According to HSE06, V_O near the a-SiO2/a-InGaZnO4 interface, model 2 (distance to interface 2 = 5.7 Å, in a-SiO2, Si coordination number 2) (remark: one site in one model; one charge is only metastable; not converged with the cell's size; this method missed its lab check) has a (+2/+1) charge transition level above the a-InGaZnO4 VBM of 2.80 eV, a depth of the (+2/+1) defect level below the conduction band edge of amorphous InGaZnO4 of -0.18 eV, a (+2/+1) charge transition level above the a-SiO2 VBM of 3.84 eV and a depth of the (+2/+1) defect level below the conduction band edge of amorphous SiO2 of 3.63 eV.